reaction Rh(cod)(Cp)* + O* → Rh(cyclo[CCHCHCHCH])(cod)* + OH* on Rh(111) precovered with 7.6 O per nm², 1.57 nm² cell, cod: 1,5-cyclooctadiene
functional: rev-vdW-DF2
remark: this method missed its lab check on clean surfaces' barriers; the layer rearranges into a higher form than its reference, and a lower one may exist; the layer has a lower arrangement that the search missed; the search may have missed a lower arrangement of the layer
activation barrier from the separately adsorbed reactants: 0.63 eV

the reaction Ti(N(CH3)2)2Cl2* + H* → Ti(N(CH3)2)Cl2* + HN(CH3)2* on Al-terminated Al3Ti(110) precovered with 17.1 H per nm², 1.4 nm² cell
functional: r²SCAN+rVV10//rev-vdW-DF2
remark: the same calculation in rev-vdW-DF2 missed its lab check on clean surfaces' barriers; the layer rearranges into a higher form than its reference, and a lower one may exist; the surface itself rearranges; the search may have missed a lower arrangement of the layer
activation barrier from the separately adsorbed reactants: 1.49 eV

reaction Ru(cymene)(chd)* + O* → Ru(cymene)* + cyclo[CH(O)CH2CH2CHCHCH]* on Ru(10-11), chd: 1,3-cyclohexadiene, cymene: p-cymene
functional: optB88-vdW//rev-vdW-DF2
remark: the same calculation in rev-vdW-DF2 missed its lab check; the path may rise further; a much lower path may exist; only an estimate, as no saddle converged
activation barrier from the separately adsorbed reactants: 1.62 eV

the reaction Ir(C2H4)2(Cp)* + H* → Ir(C2H4)2* + CpH* on Ir(100)
functional: optB88-vdW//rev-vdW-DF2
remark: the same calculation in rev-vdW-DF2 missed its lab check; only an estimate, as no saddle converged
activation barrier from the separately adsorbed reactants: 0.42 eV

reaction Ru(EtCp)2* + H* → Ru(EtCp)* + EtCpH* on Al/Ru-terminated RuAl(110), EtCpH: 1-ethylcyclopentadiene
functional: optB88-vdW//rev-vdW-DF2
remark: the same calculation in rev-vdW-DF2 missed its lab check; the path may rise further; only an estimate, as no saddle converged
activation barrier from the separately adsorbed reactants: 2.02 eV

step MoBr$_{4}$* + SiCl$_{3}$* → MoBr$_{3}$* + SiBrCl$_{3}$* on the Si-terminated (10$\bar{1}$1) facet of hexagonal MoSi$_{2}$
functional: RPBE//rev-vdW-DF2
remark: the surface itself rearranges
activation barrier from the separately adsorbed reactants: 1.78 eV

the reaction MoF6* + Al* → MoF5* + AlF* on Mo(321) precovered with 5.4 Al per nm², 1.11 nm² cell
functional: r²SCAN+rVV10//rev-vdW-DF2
remark: the same calculation in rev-vdW-DF2 missed its lab check on clean surfaces' barriers; a lower minimum lies just before the saddle; further bonds break past the saddle
activation barrier from the separately adsorbed reactants: 0.40 eV